{"compound": "BN", "system": "nanosheet, 2L, θ = 180°, N atop B", "method": "rev-vdW-DF2", "bilayer binding energy [J/m^2]": 0.321}
{"compound": "NiFe2Co", "space_group": "P-6m2", "method": "revPBE", "theoretical Eg [eV]": 0.0}
{"compound": "Ti₄Al₂BiSb", "space_group": "Pmmm", "system": "1/1 SL", "method": "LDA", "volume per atom [Å³ per atom]": 17}
{"compound": "ordered Ta₂Mo₀.₅W₀.₅Co", "space_group": "P4/mmm", "system": "1/1 SL", "method": "PBEsol", "DOS within ~0.4 eV of EF [states/eV per atom]": 0.703, "spin polarization near the Fermi level [%]": 23.51, "maximum local spin moment [μ_B]": 1.069}